Simulation summary

DFT-HSE06 gives a •C≡C3 dangling-bond defect centered on a top-layer Si site near the SiO$_2$/4H-SiC{0001} interface (model 4) (0.9 Å into the 4H-SiC from interface 1, the Si face, (0001), of 4H-SiC against SiO2, total charge -1, reaction: C-H + H in a bond of the channel → bare C + H2) (remark: one path at one site in one model; the bonds that change differ from those named; this method missed its lab check) an energy of the initial state relative to the neutral dangling bond alone, H2 in the gas and an electron at the conduction edge of 4H-SiC of -0.96 eV, an energy of the transition state relative to the neutral dangling bond alone, H2 in the gas and an electron at the conduction edge of 4H-SiC of 0.83 eV and an energy of the final state relative to the neutral dangling bond alone, H2 in the gas and an electron at the conduction edge of 4H-SiC of 0.38 eV.